The Al(Zr)–F(O) pair in monoclinic ZrO2 (charge +1, spin 1/2, on the O site with 3 Zr at a mean 2.09 Å, about C1 symmetry, nucleus: Zr with 7 O at 2.03 to 2.32 Å, 2.13 Å from the atom with the most spin) was studied in r2SCAN on HSE06 geometries (remark: a lower, rearranged state exists; the isotropic part is numerically unsure by about 3 MHz; the isotropic part lacks core polarization; in a test radical the isotropic part was over 25% off the all-electron value), where its ⁹¹Zr Fermi contact term A_iso equals 12.0 MHz.

W on Hf's site next to a vacancy of Hf in HfZrO4 (Pc) (polar orthorhombic phase, Hf and Zr in alternate (001) planes, charge -3, spin 1/2, about C1 symmetry, nucleus: Zr with 7 O at 2.04 to 2.27 Å, 3.49 Å from the atom with the most spin) was studied in HSE06 (remark: hardly checked against measurements for such a metal; the isotropic part is numerically unsure by about 3 MHz; the isotropic part lacks core polarization), where its ⁹¹Zr Fermi contact term A_iso equals -5.87 MHz.